NaAgIn₂Se₄ (10-1) (P2/m); r2SCAN+rVV10; surface energy per unit area: 0.42 J/m²
CaPo (P63/mmc), (10-12) surface; r2SCAN meta-GGA; surface energy per unit area: 0.50 J/m²
Ge2ON2 (Cmc21), (010) surface; r2SCAN meta-GGA (remark: may be polar); surface energy per unit area: 1.80 J/m²
BaPt₃Ge₂ (10-11) (P6/mmm); r2SCAN meta-GGA; surface energy per unit area: 0.44 J/m²